Calculated properties

Q: What does r2SCAN+U give for Ti2O3 (C2/c)?
A: The mass density is 4.40 g/cc and the decomposition energy (negative if stable) is 6 meV/atom.
Experimentally, Ti2O3 (corundum, R-3c) has a density of 4.574 g/cm³ (298 K, X-ray diffraction).

Task: estimate the DFT-r2SCAN result for trigonal AgPt2S3 (P-3m1).
Answer: mass density 8.76 g/cc and decomposition energy (negative if stable) -5 meV/atom